DFT results

[PET-OMat-S (machine-learned potential)] InCdTiCl₆ [No. 149], (11-20) surface, 13.2 Å thick film: surface energy per unit area = 0.1 J/m^2
[DFT-HSE06] TiSn₃S₂Se₆, tellurium-on-sulfur substitution (Te_S) (next to 2 Sn and 1 Ti) in a sheet, with 25% tellurium: computed maximum bandgap in the neighbourhood of the Fermi energy = 0.679 eV, computed HOMO-LUMO energy gap ΔEHL = 0.679 eV
[MACE-MPA-0 (machine-learned potential)] MgCdZn₄O₆ [No. 65]: formation energy = -1.6 eV/atom
[DFT-HSE06] MgCd₂SSe₂ [No. 36], (010) surface, 7.3 Å thick film: electron affinity χ = 3.7 eV